Calculated properties

Compound & Space group & System & Functional & Remark & Result \\
\hline
PdWO4 & Pnma & - & r2SCAN+U & - & ρ 5.58 g/cm3 \\
tetragonal Rb$_2$Li$_2$HgCdS$_4$ & P$\bar{4}$m2 & - & r2SCAN+rVV10 & - & modulus of elasticity in shear 16 GPa; Young's modulus 41 GPa \\
orthorhombic GaI & Cmcm & - & r2SCAN+rVV10 & - & bulk modulus B 17 GPa \\
Ge2Mo2N5 & R3m & - & r2SCAN meta-GGA & - & ρ 6.72 g/cm3; formation energy with respect to competing phases 57 meV per atom; E$_{coh}$ per atom 5.09 eV per atom; total density of states (TDOS) at E$_F$ 0.12 per eV per atom \\
beta′-MoO3 & P21/c & gap: HSE06, wavelength: 238, period: 96, width: 29, height: 144 & Meep, on r2SCAN+U with the gap of HSE06 & - & wire-grid polarizer extinction ratio at 238 nm 49.5 dB; wire-grid polarizer transmittance at 238 nm 39 % \\
orthorhombic In$_2$AlAsP$_3$H$_3$ & Cmc2$_1$ & - & HSEsol & - & ion-clamped dielectric constant 6.98; lowest Γ-point optical vibrational wavenumber 53 1/cm; highest zone-centre phonon wavenumber with the longitudinal-optical (LO) correction 2396 1/cm \\
LaVO4 & P21/c & temperature: 600 & Boltzmann equation in r2SCAN & - & mean phonon thermal conductivity at 600 K calculated with the r2SCAN functional 1.44 W/(m·K); smallest principal value of the lattice thermal conductivity tensor at 600 K from the Boltzmann transport equation with r²SCAN 1.31 W/(m·K); κ$_L$,max/κ$_L$,min at 600 K (r2SCAN, BTE) 1.23; mean relative phonon linewidth at 600 K (BTE, r2SCAN) 6.30 %; off-diagonal fraction κ$_{OD}$/κ$_L$ at 600 K (BTE, r2SCAN) 41.00 % \\
Heusler Cu2HfAl & Fm-3m & (331) surface & DFT (PBEsol) & - & electron work function 4.10 eV \\
Hf6CN & P-31c & (11-22) surface & r2SCAN meta-GGA & - & surface formation energy 2.09 J/m² \\
orthorhombic MgZn$_2$O$_3$ & Cmc2$_1$ & temperature: 300 & Boltzmann equation in r2SCAN & - & lattice thermal conductivity (κ$_{xx}$ + κ$_{yy}$ + κ$_{zz}$)/3 at 300 K (r2SCAN, BTE) 26.18 W/(m·K); minimum over directions of the r2SCAN lattice thermal conductivity (LTC) at 300 K 24.0 W/(m·K); κ$_L$,max/κ$_L$,min at 300 K (r2SCAN, BTE) 1.24; mean relative phonon linewidth at 300 K (BTE, r2SCAN) 0.95 %; off-diagonal fraction κ$_{OD}$/κ$_L$ at 300 K (BTE, r2SCAN) 0.82 % \\
MgFeV2O7 & Cc & temperature: 300 & Boltzmann equation in r2SCAN+U & without scattering by spins & r2SCAN+U direction-averaged lattice thermal conductivity κ$_L$ at 300 K 2.27 W/(m·K); minimum over directions of the lattice thermal conductivity κ$_l$ at 300 K from Boltzmann transport using r2SCAN with a Hubbard U correction 1.82 W/(m·K); κ$_L$,max/κ$_L$,min at 300 K from the r²SCAN+U phonon BTE 1.51 \\
V2SiO4 & Fd-3m & temperature: 600 & HSE06 hybrid DFT & without scattering by spins & lattice thermal conductivity along the most conductive direction at 600 K from the Boltzmann transport equation with HSE06 13.98 W/(m·K); mean lattice contribution to the thermal conductivity at 600 K with all elements monoisotopic (Boltzmann equation, HSE06) 13.99 W/(m·K); 600 K lattice thermal conductivity (LTC) along a from the Peierls–Boltzmann equation using HSE06 13.98 W/(m·K); bb component of the lattice thermal conductivity tensor at 600 K (BTE with HSE06 force constants) 13.98 W/(m·K); c-axis lattice thermal conductivity at 600 K from the Boltzmann transport equation with HSE06 13.98 W/(m·K) \\
monoclinic BeSnAsP & Cc & - & HSE06 hybrid DFT & - & cell volume per atom 20.9 Å³/atom \\
hexagonal RbTi$_3$Bi$_5$ & P6/mmm & - & r2SCAN+rVV10 & - & bulk modulus B 34 GPa \\
orthorhombic MoRhSi & Pnma & - & r2SCAN meta-GGA & - & modulus of elasticity in shear 117 GPa; Young's modulus 305 GPa \\
rhombohedral CaBi$_2$Te$_4$ & R$\bar{3}$m & - & r2SCAN+rVV10 & - & formation energy from the elements -0.72 eV per atom \\